Computed values

Au2Co3InNi10 (Pmmm) was studied in GGA-PBEsol, where its mean nearest-neighbour (NN) distance of cobalt for a coordination number of 12 equals 2.541 Å. Within r²SCAN, CoGa4Ni3Pt4 (P-1) is found to have a mean nearest-neighbour (NN) distance of cobalt for a coordination number of 12 of 2.652 Å. Co3Fe2Ir7 (Cmmm) was studied in r²SCAN, where its mean nearest-neighbour (NN) distance of cobalt for a coordination number of 12 equals 2.639 Å. CoFe2Rh6Ti3 (C2/m) was studied in GGA-PBEsol, where its mean nearest-neighbour (NN) distance of cobalt for a coordination number of 12 equals 2.639 Å and its mean nearest-neighbour (NN) distance of iron for a coordination number of 12 equals 2.653 Å. Within GGA-PBEsol, Au2Co3Ru4 (Fmm2) (remark: not the ground state) is found to have a mean nearest-neighbour (NN) distance of cobalt for a coordination number of 12 of 2.648 Å. Co2Fe4Ti7 (C2/m) was studied in GGA-PBEsol, where its mean nearest-neighbour (NN) distance of cobalt for a coordination number of 12 equals 2.589 Å and its mean nearest-neighbour (NN) distance of iron for a coordination number of 12 equals 2.591 Å. Co3Fe2Ni4Pt3 (P-1) was studied in r²SCAN, where its mean nearest-neighbour (NN) distance of cobalt for a coordination number of 12 equals 2.586 Å.